Relaxed structures from a DFT study of the aqueous equilibrium [Pb(C2O4)(H2O)3] + C2O4²⁻ ⇌ [Pb(C2O4)2(H2O)]²⁻ + 2 H2O; ligand, in any protonation state: oxalate

They can include metastable forms and fragments. Learned potentials proposed many of the starting structures.

A dissolved species (4 C, 8 O and 1 Pb atoms, charge -2, singlet), relaxed in B3LYP-D4 in a continuum of water:
13
pbc="F F F"
Pb -0.198 -1.719 -0.908
O -2.081 -1.141 0.593
C -2.596 0.016 0.486
O -3.545 0.452 1.159
C -1.97 0.967 -0.605
O -1.004 0.494 -1.294
O -2.442 2.106 -0.735
O 1.891 -0.509 -1.467
C 2.588 -0.049 -0.508
O 3.649 0.588 -0.622
C 2.048 -0.325 0.948
O 0.945 -0.961 1.042
O 2.715 0.083 1.911

A dissolved species (4 C, 4 H, 10 O and 1 Pb atoms, charge -2, singlet), relaxed in B3LYP-D4 in a continuum of water:
19
pbc="F F F"
Pb -1.605 -0.836 1.31
O 2.687 -3.433 -1.035
C 2.052 -2.591 -0.363
O 2.492 -1.92 0.617
C 0.584 -2.303 -0.745
O -0.297 -2.613 0.121
O 0.356 -1.74 -1.841
O -1.496 2.441 -1.435
C -1.044 3.123 -0.468
O -0.927 4.367 -0.423
C -0.59 2.3 0.757
O -1.501 1.669 1.384
O 0.634 2.258 1.023
O 0.743 -0.344 1.882
O -1.753 -0.189 -1.059
H -1.622 0.791 -1.225
H 1.415 -0.904 1.391
H 0.898 0.601 1.632
H -1.026 -0.676 -1.522

A dissolved species (4 C, 2 H, 9 O and 1 Pb atoms, charge -2, singlet), relaxed in B3LYP-D4 in a continuum of water:
16
pbc="F F F"
Pb 0.065 -2.014 -0.271
O -1.908 2.649 1.411
C -1.816 1.649 0.664
O -1.769 1.662 -0.602
C -1.759 0.258 1.334
O -0.621 -0.333 1.283
O -2.786 -0.195 1.865
O 2.163 -1.649 0.953
C 2.94 -0.727 0.546
O 4.004 -0.387 1.087
C 2.5 0.034 -0.763
O 1.399 -0.333 -1.298
O 3.236 0.93 -1.2
O -1.551 -0.678 -1.821
H -2.432 -1.085 -1.804
H -1.664 0.22 -1.384

A dissolved species (4 C, 8 O and 1 Pb atoms, charge -2, singlet), relaxed in B3LYP-D4 in a continuum of water:
13
pbc="F F F"
Pb -0.11 1.909 0.491
O 1.227 0.538 2.059
C 0.736 -0.565 2.457
O 1.288 -1.37 3.226
C -0.705 -0.924 1.926
O -1.258 -0.078 1.146
O -1.217 -1.993 2.29
O -1.339 1.318 -1.574
C -0.74 0.609 -2.442
O -1.225 0.218 -3.518
C 0.748 0.204 -2.115
O 1.227 0.619 -1.006
O 1.366 -0.485 -2.94

A dissolved species with 12 outer waters (4 C, 24 H, 20 O and 1 Pb atoms, charge -2, singlet), relaxed in B3LYP-D4 in a continuum of water:
49
pbc="F F F"
Pb -0.264 2.005 1.432
O 0.914 0.532 3.027
C 0.485 -0.652 3.199
O 1.078 -1.558 3.808
C -0.919 -0.976 2.575
O -1.451 -0.057 1.867
O -1.418 -2.087 2.806
O -1.335 1.528 -0.757
C -0.829 0.621 -1.479
O -1.377 0.095 -2.469
C 0.605 0.132 -1.082
O 1.093 0.598 -0.001
O 1.178 -0.665 -1.84
O -4.134 0.231 -1.938
H -4.201 1.202 -1.808
H -3.2 0.119 -2.226
O 5.398 -0.75 -0.966
H 4.663 -0.827 -0.301
H 5.928 0.005 -0.669
O -0.252 -1.27 -4.6
H -0.572 -0.794 -3.797
H -0.823 -0.957 -5.318
O 3.293 -1.053 0.707
H 2.548 -0.432 0.554
H 3.466 -1.061 1.677
O -3.674 2.952 -1.213
H -2.802 2.51 -1.102
H -4.061 2.922 -0.31
O 3.61 -0.017 -2.985
H 4.326 -0.278 -2.361
H 2.785 -0.221 -2.493
O 2.494 -1.265 -5.261
H 1.546 -1.234 -5.003
H 2.971 -0.87 -4.499
O -4.014 -0.094 0.846
H -3.07 -0.108 1.133
H -4.004 -0.063 -0.14
O -4.591 2.522 1.407
H -5.541 2.626 1.566
H -4.456 1.549 1.273
O 3.811 -1.166 3.454
H 2.878 -1.369 3.695
H 3.872 -0.201 3.621
O -4.008 -2.691 1.946
H -3.089 -2.534 2.26
H -4.215 -1.846 1.495
O 3.318 1.595 3.766
H 3.614 2.103 2.996
H 2.429 1.246 3.512

A dissolved species with 12 outer waters (4 C, 26 H, 21 O and 1 Pb atoms, charge -2, singlet), relaxed in B3LYP-D4 in a continuum of water:
52
pbc="F F F"
Pb 1.552 1.471 1.226
O 2.038 -0.132 -0.662
C 1.073 -0.422 -1.438
O 0.96 -1.468 -2.099
C -0.06 0.657 -1.548
O 0.055 1.67 -0.801
O -0.993 0.452 -2.353
O -0.694 2.188 2.203
C -1.652 1.357 2.153
O -2.85 1.626 2.358
C -1.27 -0.124 1.804
O -0.046 -0.346 1.534
O -2.17 -0.979 1.815
O 2.847 -0.341 2.656
H 3.784 -0.32 2.34
H 2.493 -1.216 2.372
O -5.168 0.137 2.33
H -5.822 0.837 2.468
H -4.3 0.606 2.32
O 5.41 -0.317 1.632
H 5.697 0.59 1.447
H 5.144 -0.687 0.753
O 4.4 -1.416 -0.651
H 4.862 -1.251 -1.488
H 3.539 -0.923 -0.719
O -1.416 4.757 1.636
H -2.325 4.893 1.941
H -1.184 3.842 1.933
O -1.203 4.106 -1.085
H -0.737 3.244 -0.988
H -1.352 4.401 -0.158
O -2.92 2.436 -2.557
H -2.496 3.165 -2.055
H -2.28 1.694 -2.441
O 2.379 -3.431 -0.72
H 3.252 -2.991 -0.691
H 1.853 -2.818 -1.286
O -0.013 -4.718 2.616
H 0.575 -3.953 2.387
H -0.248 -4.585 3.546
O -2.389 2.403 -5.326
H -2.618 2.513 -4.376
H -1.821 1.603 -5.331
O -0.718 0.108 -5.072
H -0.769 0.103 -4.089
H -1.136 -0.721 -5.347
O 1.468 -2.596 1.763
H 0.797 -1.894 1.585
H 1.78 -2.896 0.874
O -1.971 -3.599 0.89
H -1.989 -2.668 1.207
H -1.345 -4.047 1.498
